First-principles data

Zr-Ta-Co compound ZrTaCo₂ (P2₁/m); PBEsol; crystal density 10.95 g/cm3; ΔE vs. competing phases 16 meV atom⁻¹; density of states at the Fermi level 0.89 per eV per atom
SrBiCoSbO6 (Pc); r2SCAN+U; crystal density 7.37 g/cm3; ΔE vs. competing phases 13 meV atom⁻¹
scandium indium nitride (Sc₂In₂N₃) (P3̄m1); r2SCAN; E_form -1.21 eV per atom
ScTiNbO6 (Pmmn), no spin; r2SCAN; cell volume per atom 11.4 A^3/atom
Li4NbO5 (P1); r2SCAN; crystal density 3.56 g/cm3; ΔE vs. competing phases 48 meV atom⁻¹; cohesive energy of the solid 5.06 eV per atom
tungsten copper silicide (WCuSi) (P3̄m1); r2SCAN; cell volume per atom 13.8 A^3/atom
As₄Te₄(101̄) (P2₁/c); r2SCAN+rVV10; E_surf 0.22 J/m^2
manganese nitride (Mn₂N₃) (P3̄m1); r2SCAN; calculated band gap E_g 0.00 eV
Mg4TeSe3 (R3m), (11-23) surface; r2SCAN+rVV10; E_surf 0.68 J/m^2
Li5Fe3O8 (C222); r2SCAN+U; E_form -1.88 eV per atom
manganese gallium nitride (Mn₃GaN) (Pm3̄m), (100) surface; r2SCAN; E_surf 1.15 J/m^2
manganese aluminum oxide (MnAl₄O₈) (P2₁/c); HSE06; HSE06 Young's modulus 401 GPa; HSE06 shear modulus G 162 GPa; elastic bulk modulus 256 GPa
Bi₂Sb₃P₃ (P1̄); r2SCAN+rVV10; crystal density 6.35 g/cm3; ΔE vs. competing phases 42 meV atom⁻¹; cohesive energy of the solid 2.98 eV per atom; density of states at the Fermi level 0.08 per eV per atom
strontium tin oxide (Sr₃SnO₄) (P2₁/m); r2SCAN; calculated smallest valence-to-conduction band separation at the same k-point 3.03 eV
Cu2WO6 (P1); r2SCAN; crystal density 6.17 g/cm3; ΔE vs. competing phases 117 meV atom⁻¹; cohesive energy of the solid 4.90 eV per atom
Fe₃O₂F₅ (Cc); r2SCAN+U; bulk elastic modulus 101 GPa
TiTaO4 (I41md); r2SCAN+U; crystal density 7.09 g/cm3; ΔE vs. competing phases -46 meV atom⁻¹
calcium phosphide (Ca₅P₈) (C2/m); HSE06; calculated band gap E_g 1.88 eV
scandium gallium aluminum oxide (ScGaAl₂O₆) (Pna2₁); r2SCAN; E_form -3.11 eV per atom
AgSbO₂(OH)₂ (P2₁/c); r2SCAN+rVV10; net spin moment 0.00 μ_B/atom
Ni-Pt-Cu compound Ni₄PtCu (Amm2); r2SCAN; crystal density 11.81 g/cm3; ΔE vs. competing phases 47 meV atom⁻¹; cohesive energy of the solid 4.73 eV per atom; density of states at the Fermi level 0.99 per eV per atom
CsCoO2 (C2/c); the RPA on the spins' coupling (on r2SCAN+U's orbitals); RPA energy difference ΔE = E(AFM) − E(FM) -245 meV per magnetic atom
Mg5(BO3)3F (Pnma); r2SCAN; elastic shear modulus 84 GPa; Young's modulus of elasticity 209 GPa
nickel niobium oxide (Ni₃NbO₆) (R3); r2SCAN+U; cell volume per atom 10.2 A^3/atom